Computed values

PBE+U predicts that orthorhombic CoTiVO$_{4}$ in Imma, no. 74 has a maximum site-projected spin moment of 2.620 Bohr magnetons.

mBJ predicts that Mn3TeO6 in R-3 (remark: not the ground state) has a maximum site-projected spin moment of 4.548 Bohr magnetons.